Computed values

hybrid DFT (HSE06) run on BHf4N2 (Cmcm, orthorhombic), substitutional P impurity at the N site (PN), site fraction 1/12 finished: density of states N(E) averaged over approximately EF ± 0.4 eV = 0.271 states/eV per atom
DFT (r2SCAN) run on Nb5O8Sr (P4/m, tetragonal), substitutional Zr impurity at the Nb site (ZrNb) (4-fold site), site fraction 1/10 (remark: doubtful: the average over energy may be far from the value at the Fermi level itself, and can even change the other way) finished: density of states N(E) averaged over approximately EF ± 0.4 eV = 0.198 states/eV per atom
HSE03 run on GePd5Sn (P4/mmm, tetragonal), neutral Pd monovacancy (VPd) (11-fold site), 28-site supercell finished: density of states N(E) averaged over approximately EF ± 0.4 eV = 0.205 states/eV per atom
r2SCAN+rVV10 run on Fe2Ge3Mn3 (P6_3/mcm, hexagonal) finished: density of states N(E) averaged over approximately EF ± 0.4 eV = 0.458 states/eV per atom, spin polarization near EF = -34.16 %, largest local spin magnetic moment μ_spin = 3.534 μB
hybrid DFT (HSE06) run on As3SSc4 (Cmmm, orthorhombic) finished: density of states N(E) averaged over approximately EF ± 0.4 eV = 0.213 states/eV per atom
DFT (PBEsol) run on Cu2Hf (I4/mmm, tetragonal), substitutional Nb impurity at the Hf site (NbHf), site fraction 1/9 finished: density of states N(E) averaged over approximately EF ± 0.4 eV = 0.466 states/eV per atom
hybrid DFT (HSE06) run on C3Ta5Ti (R3, rhombohedral), neutral interstitial O atom (O_i), 36-site supercell finished: density of states N(E) averaged over approximately EF ± 0.4 eV = 0.259 states/eV per atom
r2SCAN+D3(BJ)+SOC run on CaO4Ti2 (Cmcm, orthorhombic) finished: density of states N(E) averaged over approximately EF ± 0.4 eV = 0.409 states/eV per atom